Calculated properties

## interstitial H at the coincidence interface of Al3Sc(111) with Si-terminated 3C-SiC(111), one solute atom per 1.16 nm², with SiC strained 4.1% and 4.1% to fit a 4:13 surface-cell match at 13.9° rotation
RPBE results
remark: not checked against measurements; an idealized interface, with no sites tried inside the SiC
segregation energy at the most stable site, relative to an interstitial site in bulk Al3Sc (negative = favourable): -0.85 eV

## interstitial C at the Σ11 (113)[1-10] symmetric tilt grain boundary in L12 Al3Sc, 1 solute atom per 1.11 nm²
DFT (PBEsol) results
remark: not checked against measurements
segregation energy at the most stable site, relative to an interstitial site in bulk Al3Sc (negative = favourable): -0.41 eV